gas-phase dissociation Al(vinyl)Cl → AlCl + C2H3 by PBE0-D3(BJ)//ωB97X-D3(BJ) (remark: not checked against measurements) → 0 K bond dissociation energy 1.88 eV
cleavage of the GaH3–PH3 bond in gas-phase GaH3(PH3) by r2SCAN-D4//ωB97X-D3(BJ) (remark: not checked against measurements) → 0 K bond dissociation energy 0.57 eV
cleavage of the VO–OH bond in gas-phase VO(OH) by r2SCAN-D4//ωB97X-D3(BJ) (remark: not checked against measurements) → 0 K bond dissociation energy 4.25 eV
gas-phase dissociation CH2=CHCN → C2H3 + CN, parent molecule: acrylonitrile by CCSD(T)//ωB97X-D3(BJ) (remark: not checked against measurements) → 0 K bond dissociation energy 5.61 eV